Computed values

[r2SCAN] LiNbMoB6 (No. 187): net magnetic moment = 0.00 μB per atom
[r2SCAN+rVV10] YB3O6 (P-1): net magnetic moment = 0.00 μB per atom
[r2SCAN] Lu4O5 (Pbca): net magnetic moment = 0.00 μB per atom
[r2SCAN] ZrMo2O5 (P1) (remark: the magnetic order is undecided): net magnetic moment = 0.03 μB per atom
[r2SCAN] Ba3CaGeN4 (P-1): net magnetic moment = 0.00 μB per atom
[r2SCAN] Mn2Co5Sn (P4/mmm): net magnetic moment = 1.87 μB per atom
[r2SCAN+rVV10] Zn2SiO3Se (No. 139): net magnetic moment = 0.00 μB per atom
[r2SCAN] Mn3Pt (No. 115): net magnetic moment = 0.00 μB per atom
[r2SCAN] W4B (No. 59): net magnetic moment = 0.00 μB per atom
[r2SCANh] Na2UO4 (No. 55): net magnetic moment = 0.00 μB per atom
[r2SCAN] NaZnAl2N3 (P21/c): net magnetic moment = 0.00 μB per atom
[r2SCAN] FeIr4Al2B (No. 38) (remark: the magnetic order is undecided): net magnetic moment = 0.53 μB per atom